First-principles data

formula	space group	case	functional	remark	surface energy [J/m²]
monoclinic Ti5FeN6	C2/m, no. 12	(010) facet, t_film = 8.9 Å	GGA-PBEsol	not the ground state	2.95